DFT results

CsAsTe2 (P2_1/c) was studied in r²SCAN+rVV10, where its density equals 5.03 g/cm³, its energy above competing phases equals 32 meV/atom and its cohesive energy equals 2.77 eV/atom.

EuAg4Ga (Cmmm) was studied in r2SCAN meta-GGA, where its density equals 8.78 g/cm³, its energy above competing phases equals 23 meV/atom, its cohesive energy equals 2.97 eV/atom and its states at Fermi level equals 0.49 per eV per atom.

W4Cr5 (I4/mmm) was studied in DFT-LDA, where its density equals 14.09 g/cm³, its energy above competing phases equals 109 meV/atom and its states at Fermi level equals 0.58 per eV per atom.

GaAlSb2 (R3m) was studied in r2SCAN meta-GGA, where its density equals 4.84 g/cm³, its energy above competing phases equals 2 meV/atom and its cohesive energy equals 3.13 eV/atom.

Within r²SCAN+rVV10, CdZn2TeSe2 (Cmc21) is found to have a density of 5.61 g/cm³, an energy above competing phases of 31 meV/atom and a cohesive energy of 2.78 eV/atom.

Within r2SCAN meta-GGA, BaCuScS3 (Cmcm) is found to have a density of 4.43 g/cm³, an energy above competing phases of -67 meV/atom and a cohesive energy of 5.03 eV/atom.

Within r2SCAN meta-GGA, Li2In2GeSe6 (Cc) is found to have a density of 4.50 g/cm³, an energy above competing phases of 10 meV/atom and a cohesive energy of 3.29 eV/atom. As measured, it has a density of 4.642 g/cm³ (monoclinic, X-ray density).

Y6Sb5Te (C2/m) was studied in r²SCAN+rVV10, where its density equals 5.96 g/cm³, its energy above competing phases equals -4 meV/atom, its cohesive energy equals 5.01 eV/atom and its states at Fermi level equals 0.19 per eV per atom.

CsAlO2 (Fd-3m) was studied in r²SCAN+rVV10, where its density equals 4.80 g/cm³, its energy above competing phases equals -167 meV/atom and its cohesive energy equals 5.40 eV/atom.

AgCuGa2O4 (P-6m2) was studied in r2SCAN meta-GGA, where its density equals 6.81 g/cm³, its energy above competing phases equals 31 meV/atom and its cohesive energy equals 4.44 eV/atom.

K2HgSnTe4 (I-42m) was studied in r²SCAN+rVV10, where its density equals 5.55 g/cm³, its energy above competing phases equals -23 meV/atom and its cohesive energy equals 2.68 eV/atom.

Within r2SCAN meta-GGA, Nb4InC2 (Cmcm) is found to have a density of 8.12 g/cm³, an energy above competing phases of 149 meV/atom, a cohesive energy of 6.60 eV/atom and a states at Fermi level of 0.47 per eV per atom.

cubic yttrium sesquioxide (Ia-3) (non-spin-polarized) was studied in r²SCAN+rVV10, where its density equals 5.05 g/cm³ and its cohesive energy equals 7.35 eV/atom. In the lab, Y2O3 (Ia-3) shows a cohesive energy of 7.257 eV per atom (heats of formation). In the lab, Y2O3 (cubic, Ia-3) shows a density of 5.03 g/cm³ (theoretical density).

Within r²SCAN+rVV10, FeB-type EuCu is found to have a density of 7.41 g/cm³, an energy above competing phases of -14 meV/atom, a cohesive energy of 3.37 eV/atom and a states at Fermi level of 0.64 per eV per atom.

Within PBE0, Y15CoO16(O2)8 (Cm) is found to have a density of 5.23 g/cm³ and an energy above competing phases of 62 meV/atom.

In3Al8BP12 (P1) was studied in r2SCAN meta-GGA, where its density equals 3.14 g/cm³, its energy above competing phases equals 69 meV/atom and its cohesive energy equals 4.02 eV/atom.